DFT results

1. ZrSi2O6 [C222], (100) plane strained biaxially by -1.5%: DFT (PBEsol) (remark: doubtful) direction-averaged hole mass m_h (harmonic mean) 1.984 m0
2. Cd2SnGeO6 [R3]: DFT (PBE) direction-averaged hole mass m_h (harmonic mean) 2.025 m0
3. NiAs-type BaO [P63/mmc], -1.6% uniaxial strain along [1-100]: DFT (PBEsol) (remark: doubtful) direction-averaged hole mass m_h (harmonic mean) 0.906 m0
4. KTaO2S [P4mm]: DFT (PBEsol) (remark: doubtful) direction-averaged hole mass m_h (harmonic mean) 1.361 m0
5. In4Al2P3Sb3 [Cm]: DFT (LDA) (remark: doubtful: the gap is so narrow that the bands may be inverted) direction-averaged hole mass m_h (harmonic mean) 0.084 m0
6. Cu2Nb4O11 [C2/m]: DFT (PBEsol) (remark: doubtful) direction-averaged hole mass m_h (harmonic mean) 2.905 m0
7. SrCaSTe [R3m]: DFT (PBE) direction-averaged hole mass m_h (harmonic mean) 0.422 m0
8. Sr2AlSbO6 [Fm-3m]: GLLB-SC direction-averaged hole mass m_h (harmonic mean) 1.182 m0
9. yttrium scandium indium nitride (Y6ScInN8) [R-3m]: LAK direction-averaged hole mass m_h (harmonic mean) 0.742 m0
10. Mg2Zn2S3Se [P3m1], +1.6% biaxial strain in the (10-10) plane: BLYP+D3 direction-averaged hole mass m_h (harmonic mean) 0.607 m0, total energy per atom referenced to zero strain 3.879 meV per atom, average in-plane stress (tensile positive) 1.763 GPa
11. ordered Ge0.2Si0.8C [Cm], at 8 gigapascals: DFT (PBE) direction-averaged hole mass m_h (harmonic mean) 0.477 m0
12. MgZnAs2O7 [C2/m], C2 configuration, 67% heteroatomic pairs: DFT (PBEsol) direction-averaged hole mass m_h (harmonic mean) 2.622 m0
13. cubic perovskite calcium hafnium oxide [Pm-3m]: rVV10 (remark: doubtful) direction-averaged hole mass m_h (harmonic mean) 1.287 m0
14. cadmium mercury zinc sulfide (CdHgZn6S8) [P3m1]: GLLB-SC direction-averaged hole mass m_h (harmonic mean) 0.601 m0
15. ordered Mg0.25Zn0.75O [Pm], (010) plane strained biaxially by +1.5%: GLLB-SC direction-averaged hole mass m_h (harmonic mean) 0.893 m0
16. lead hafnium tin oxide (Pb2HfSnO6) [P4/mmm], lattice fixed to that of Pb2TiSnO6: r2SCAN+rVV10 direction-averaged hole mass m_h (harmonic mean) 0.490 m0
17. GeSnS2Se2, freestanding sheet, +1.2% uniaxial strain along the shortest lattice vector: DFT (LDA) direction-averaged hole mass m_h (harmonic mean) 0.418 m0
18. ordered Ga0.6Al0.4P [R3m]: r2SCAN+D4 direction-averaged hole mass m_h (harmonic mean) 0.286 m0
19. HgZnS2 [P3m1]: DFT (r2SCAN) direction-averaged hole mass m_h (harmonic mean) 0.243 m0
20. CsCl-type caesium bromide, at 4 gigapascals: SCAN direction-averaged hole mass m_h (harmonic mean) 0.926 m0
21. CdZn2S2Se [P3m1]: mBJ direction-averaged hole mass m_h (harmonic mean) 0.556 m0
22. cubic calcium tin oxide: DFT (PBE) (remark: doubtful) direction-averaged hole mass m_h (harmonic mean) 1.021 m0
23. cesium copper chloride (CsCu2Cl3) [Cmcm], (001) plane strained biaxially by +4.5%: GLLB-SC direction-averaged hole mass m_h (harmonic mean) 3.713 m0
24. zinc silicon nitride [R3m]: PBE+D3 direction-averaged hole mass m_h (harmonic mean) 0.648 m0